DFT results

formula  symmetry  system  theory  remark  result
Zr4TaNbMo2N8  Fmm2  +1% biaxial strain in the (001) plane  PBEsol  -  longest distance from Nb to its first shell of neighbours 2.214 Å; strain normal to the (001) plane -0.676 %
Co3Ru5MoNb3  Pmm2  +1% uniaxial strain along [001]  PBE  -  longest distance from Nb to its first shell of neighbours 2.938 Å; mean transverse strain -0.357 %
NbZr2HfN4  Cmmm  +0.75% biaxial strain in the (001) plane  PBEsol  -  longest distance from Nb to its first shell of neighbours 2.299 Å; strain normal to the (001) plane -0.517 %
W3NbS4Se4  Pm  +0.75% uniaxial strain along [010]  r2SCAN+D3(BJ)  -  longest distance from Nb to its first shell of neighbours 2.585 Å; mean transverse strain -0.138 %
Nb3HfO8  Immm  -0.8% biaxial strain in the (001) plane  r2SCAN  -  longest distance from Nb to its first shell of neighbours 2.141 Å; strain normal to the (001) plane 0.343 %
Ru4Nb3Ti  Cmmm  +1% uniaxial strain along [100]  PBE  -  longest distance from Nb to its first shell of neighbours 3.390 Å; mean transverse strain -0.354 %
ordered LiTa0.5Nb0.5O3  Amm2  +0.75% biaxial strain in the (100) plane  PBEsol  -  longest distance from Nb to its first shell of neighbours 1.976 Å; strain normal to the (100) plane -0.371 %
Nb2TaC3  Immm  -1.2% biaxial strain in the (100) plane  PBE  -  longest distance from Nb to its first shell of neighbours 2.246 Å; strain normal to the (100) plane 0.777 %
ordered Ta0.5Nb0.5N  Pmmn  at 5 GPa  PBE  -  longest distance from Nb to its first shell of neighbours 2.236 Å; change in volume -1.536 %
NbVO4  Cmmm  +2.4% biaxial strain in the (001) plane  PBEsol  -  longest distance from Nb to its first shell of neighbours 2.034 Å; strain normal to the (001) plane -2.004 %
R-diniobium pentoxide  -  -1% biaxial strain in the (001) plane  PBE  doubtful: the pseudopotential, basis or grid may have caused an error  longest distance from Nb to its first shell of neighbours 2.317 Å; strain normal to the (001) plane 0.853 %
Ta5NbN6  Cm  at 10 GPa  r2SCAN  -  longest distance from Nb to its first shell of neighbours 2.158 Å; change in volume -2.897 %
NbTaO5  Pm  -1% biaxial strain in the (010) plane  PBE  -  longest distance from Nb to its first shell of neighbours 2.245 Å; strain normal to the (010) plane 0.165 %
V2TiNbSi4  Pmmm  +1% biaxial strain in the (010) plane  PBEsol  -  longest distance from Nb to its first shell of neighbours 2.899 Å; strain normal to the (010) plane -1.181 %
Mo2W2Nb3  Fmm2  +1.5% biaxial strain in the (001) plane  r2SCAN  -  longest distance from Nb to its first shell of neighbours 3.316 Å; strain normal to the (001) plane -1.761 %
ordered Ta1.5Nb1.5Ga  Pmm2  -2% uniaxial strain along [100]  PBEsol  -  longest distance from Nb to its first shell of neighbours 3.181 Å; mean transverse strain 0.599 %
Nb3ZrSi2Ge2  Pmm2  -  PBEsol  -  longest distance from Nb to its first shell of neighbours 3.246 Å
NbTiO4  Pmma  -1.5% uniaxial strain along [010]  r2SCAN  -  longest distance from Nb to its first shell of neighbours 2.078 Å; mean transverse strain 0.629 %
VNb2Ta3N6  Pm  -1% biaxial strain in the (100) plane  PBE  -  longest distance from Nb to its first shell of neighbours 2.288 Å; strain normal to the (100) plane 0.593 %
ordered Hf0.5Zr0.5NbN2  Pmm2  +2% biaxial strain in the (001) plane  r2SCAN  -  longest distance from Nb to its first shell of neighbours 2.275 Å; strain normal to the (001) plane -1.129 %
ordered Ta0.5Nb0.5MoP2  Amm2  +3% biaxial strain in the (001) plane  r2SCAN  -  longest distance from Nb to its first shell of neighbours 2.557 Å; strain normal to the (001) plane -2.389 %
NbReS2Te2  Pmn21  -  r2SCAN+D3(BJ)  -  longest distance from Nb to its first shell of neighbours 2.877 Å
ScNbO4 (scandium orthoniobate)  Cmmm  -  PBE  -  longest distance from Nb to its first shell of neighbours 2.025 Å
NbV  Cmmm  +2.4% biaxial strain in the (010) plane  PBE  -  longest distance from Nb to its first shell of neighbours 3.286 Å; strain normal to the (010) plane -3.050 %
SbNbCl8  C2/m  at 2 GPa  PBE+D3(BJ)  -  longest distance from Nb to its first shell of neighbours 2.515 Å; change in volume -9.262 %
NbW3  Cmmm  -  PBEsol  -  longest distance from Nb to its first shell of neighbours 2.795 Å
Ta2NbAsO10  Pm  at 10 GPa  PBE  -  longest distance from Nb to its first shell of neighbours 2.221 Å; change in volume -5.373 %
NiNb2S5  Cmcm  -1.5% biaxial strain in the (010) plane  PBE+D3(BJ)  -  longest distance from Nb to its first shell of neighbours 2.727 Å; strain normal to the (010) plane 1.104 %
ordered Ta0.5Nb0.5As0.5P0.5  Imm2  -1.6% biaxial strain in the (100) plane  PBEsol  -  longest distance from Nb to its first shell of neighbours 2.573 Å; strain normal to the (100) plane 1.429 %
ordered Ta0.25Nb0.75N  Pmm2  -0.5% biaxial strain in the (001) plane  PBEsol  -  longest distance from Nb to its first shell of neighbours 2.199 Å; strain normal to the (001) plane 0.327 %
ordered Ta0.2Nb0.8N  C2/m  at 15 GPa  r2SCAN  -  longest distance from Nb to its first shell of neighbours 2.353 Å; change in volume -4.361 %
NbHf2TiO8  Cmm2  -  LDA  -  longest distance from Nb to its first shell of neighbours 2.026 Å